Calculated properties

BaSrTiNbO6 (F-43m) by HSE06 → average DOS within approximately ±0.2 eV of the Fermi level 0.185 states/eV per atom
Ta2TiNi (P4mm) by mBEEF → V/N 15 A^3/atom
SrAlPt2Ga4 (Amm2) by TPSS → average DOS within approximately ±0.2 eV of the Fermi level 0.368 states/eV per atom
Ge2Bi2S5 (P-3m1) by rVV10 → lowest Γ-point phonon frequency excluding acoustic modes (imaginary reported as negative) -88.54 cm-1
AgCuAu2 (Pmm2) by PBEsol → average DOS within approximately ±0.2 eV of the Fermi level 0.287 states/eV per atom, average electron speed at the Fermi level 10.35 10⁵ m/s, arithmetic mean of the Voigt and Reuss shear moduli 35.63 GPa, Young's modulus (Voigt–Reuss–Hill average) 99.31 GPa, direction-averaged Drude plasma frequency 7.749 eV, (ρλ)_avg over directions 9.628 10⁻¹⁶ Ω m²
MgSnAs2 (Pna21) by PET-MAD-S 1.6 (machine-learned potential) (remark: without LO-TO splitting) → ω_max(Γ) 293 cm-1
SrCa2As2 (P-3m1), biaxially strained by -1.2% in the (0001) plane by HSE06 → calculated electronic band gap 2.3 eV
CsVS3 (C2221) by PBEsol → formation enthalpy -1.0 eV atom⁻¹
ordered W0.25Mo0.75S2 (P-6m2) by HSE06+D3(BJ) → lowest Γ-point phonon frequency excluding acoustic modes (imaginary reported as negative) 26.37 cm-1
rutile RuO2, +0.5% [100] uniaxial strain by PBEsol → room-temperature resistivity 39 micro-ohm cm; vs experiment: unstrained RuO2 (rutile, P42/mnm): resistivity 35 μΩ cm (300 K)
Ca8SnGeP2 (I4/mmm), pressurized to 2 GPa by r2SCAN (remark: without LO-TO splitting) → ω_max(Γ) 239 cm-1
LaLuO3 (Pnma), +2% biaxial strain in the (001) plane, other dimensions held by HSE06 → calculated electronic band gap 6.2 eV; vs experiment: unstrained LaLuO3 (perovskite, Pnma): optical gap 5.6 eV